| compound | system | functional | remark | initial-state contribution to the O 1s binding energy shift from the average over O atoms in the defect-free film [eV] | initial-state contribution to the O 1s binding energy shift, referenced to the same atom with no defect present [eV] |
|---|---|---|---|---|---|
| am-InGaZnO4 | O atom (bonded to 1 In, 1 Ga and 1 Zn; 3.41 Å from the defect) at interstitial H (charge -1; as a hydroxyl; nearest metals Zn at 2.3 Å, Zn at 2.5 Å, Zn at 2.6 Å, In at 2.7 Å and Ga at 3.3 Å) | DFT (r2SCAN) | not checked against measurements; a learned potential made the glass; it may ionize in a larger cell; metals trap two of the electrons, and in HSE06 such forms are almost never as stable as charge +1; without the cell's charged background, about 0.2 eV higher per unit of positive charge; with the core hole its sign may differ | -0.54 | 0.12 |